Computed values

| crystal | symmetry | system | theory | theoretical band gap [eV] |
|---|---|---|---|---|
| SrNi4Ga2 | I4/mcm | (101) surface, 5.2 Å film | HSE06 | 0.00 |
| Ti8C3N2 | C2/m | (110) surface, 10.2 Å film | PBEsol | 0.00 |
| Ge2O3 | R-3 | - | GW (G0W0@PBEsol) | 4.18 |
| CaCo4As2 | P42/mnm | (001) surface, 9.0 Å film | HISS | 0.00 |
| Pd2ZnSi2 | C2/m | - | HSE06 | 0.00 |
| ZrCuSiP | P4/nmm | - | PBEsol | 0.00 |
| NiTiGeSi | Pmn2₁, #31 | - | vdW-DF-cx | 0.00 |
| YZrGe | I4/mmm | - | HSE12s | 0.00 |
| Zn₃AuPt₂Y₃ | P-62m, #189 | (10-10) surface plane, film thickness 18.9 Å | HSE06 | 0.00 |
| CaIrPtSi2 | P4/nmm | (100) surface, 4.1 Å film | optB86b-vdW | 0.00 |
| ordered Mg₀.₅Hg₀.₅Se | Cm, #8 | - | sX-LDA | 1.26 |
| InNi₂Mg | P6₃/mmc, #194 | (10-10) surface plane, film thickness 7.4 Å | HSE06 | 0.00 |
| CaAuAl | P4/nmm | (100) surface, 15.0 Å film | r2SCAN | 0.00 |
| ordered Cd₀.₅Hg₀.₅S | Pna2₁, #33 | (100) surface plane, film thickness 14.3 Å | HSE06 | 1.67 |
| Nb₅Ta₂ | I4/mmm, #139 | - | HSE06 | 0.00 |
| IrCo4Al5 | P4/mmm | (101) surface, 11.2 Å film | PBEsol | 0.00 |